α-cristobalite SiO2(101) surface with 4.9 single silanol groups per nm², band of the O-H stretch of hydrogen-bonded OH bonded to Si (one mode per cell) at the reacting site before the step O-HfCl(OH)2* + H2O → O-Hf(OH)3* + HCl (earlier: HfCl4 binds at O-H and loses Cl as HCl, then H2O replaces the grafted group's Cl with OH, releasing HCl (twice)), 1.6 nm² surface cell
functional: rev-vdW-DF2
remark: not checked against measurements
infrared band strength per cell for out-of-plane polarisation: 180 km/mol

(110)-oriented silicon with hydrogen surface termination outside the reaction site, band of the Si-O stretch of OH bonded to Si (mixed with the bend of OH bonded to Si; motion of the slab's own bonds; one mode per cell) at the reacting site after the step H2O(g) → OH* + H* (at two bonded surface atoms (bare Si and bare Si)), 1.3 nm² surface cell
functional: PBEsol
remark: not checked against measurements; the product may have lower forms
infrared band strength per cell for out-of-plane polarisation: 39 km/mol